Simulation summary

We ran GGA-PBE on alpha-iron(II) sulfate [Cmcm] (-1.2% uniaxial strain along [100]) and found that its largest spin moment on one atom is 3.347 μB, its energy relative to the unstrained cell is 0.466 meV/atom and its uniaxial stress, positive in tension is -1.205 GPa. Measurements on unstrained FeSO4 (orthorhombic, Cmcm) find an ordered moment of 4.1 μB (for Fe, 4.2 K).
When trigonal C$_4$GeSi$_3$ [P3m1] (-0.5% biaxial strain in the (0001) plane) is calculated with r²SCAN, the volume is 10.6 Å³ per atom.
When hexagonal indium arsenide (InAs) [P6$_3$mc] (on the lattice of InSb) is calculated with PET-OMat-S+D3(BJ) (machine-learned potential), the lowest optical phonon at the zone centre (negative if imaginary) is 48.13 cm⁻¹.
We ran GGA-PBE on tetragonal Ca$_2$O$_6$TiZr [P4mm] and found that its static permittivity is 21.2.
We ran HSE on cubic barium fluoride and found that its calculated smallest direct gap is 8.842 eV. When it is measured, the smallest direct gap is 11.0 eV (fluorite, single crystal, Γ15-Γ1 interband transition, above exciton peak, reflection spectra).
When Ga3Ge2 [P4/mbm] is calculated with r²SCAN, the density is 6.097 g/cm³, the mean distance to the nearest neighbour is 2.697 Å, the lattice constant a is 7.048 Å, the lattice constant c is 3.887 Å and the mean distance from the Ga site to its first shell of neighbours is 2.835 Å.
When hexagonal NbP$_2$Ta [P-6] is calculated with PET-MAD-S 1.6 (machine-learned potential), the volume is 18.0 Å³ per atom.
We ran GGA-PBEsol on trigonal Cu$_2$GaInO$_4$ [P-3m1] and found that its bulk modulus is 146 GPa.
We ran LAK on B2 RhTi [Pm-3m] and found that its energy of formation is -0.74 eV per atom. Measurements on RhTi (phase not stated) find a formation enthalpy of -143 kJ/mol (calorimetry at 1400 K, high-temperature mixing calorimetry).
We ran PBE+U on tetragonal MgMnSe$_2$ [P-4m2] and found that its mean electron mass is 0.22 electron masses.
We ran MACE-MPA-0+D3(BJ) (machine-learned potential) on BaPbHf2O6 [Pmm2] and found that its shear modulus (Hill average) is 84.11 GPa, its Young's modulus (Hill average) is 214.9 GPa, its Poisson's ratio (Hill average) is 0.277, its longitudinal speed of sound in a polycrystal is 5.471 km/s, its transverse speed of sound in a polycrystal is 3.037 km/s and its elastic Debye temperature is 412.8 K.
We ran r²SCAN on monoclinic CN$_5$Nb$_6$ [P2/m] and found that its density of states within about 0.4 eV of the Fermi level is 0.418 states/eV per atom.